hydroxylated bixbyite In2O3(111) substrate with 3.4 × 10¹⁴ bridging OH groups/cm², surface In atom (bonded to 5 O, and to N of the adsorbate; 1.3 Å below the adsorbate-free surface's top heavy atom; one of 2 alike) beside the adsorbed product of the step OH* + NH3 → NH2* + H2O, coverage 0.56 per nm² | HSE06 ΔSCF on r2SCAN+rVV10 geometries (remark: its calibration, in a metal, may not carry over; the product may have lower forms) | In 3d5/2 binding energy (referenced to the vacuum level of the adsorbate-free surface, calibrated to one measured line) 448.39 eV